{"formula": "oxygen vacancy, amorphous InGaZnO4, 270 K/ps cooling", "case": "Fermi level at the conduction band edge, relative to ½O2", "xc": "r2SCAN meta-GGA", "remark": "a learned potential made the glass; not checked against measurements", "sample-to-sample standard deviation of E_form at the most favourable site, charge state +2 [eV]": 0.18, "sample-to-sample standard deviation of E_form at the most favourable site, charge state 0 [eV]": 0.22}